We ran GW (G₀W₀@r²SCAN) on ScSeF in P63/mmc (on the lattice of YSeF) and found that its theoretical band-gap energy is 2.48 eV.

When IrIn6 in P4/mmm (+3% biaxial strain in the (110) plane, other dimensions held) is calculated with HISS, the theoretical band-gap energy is 0.00 eV.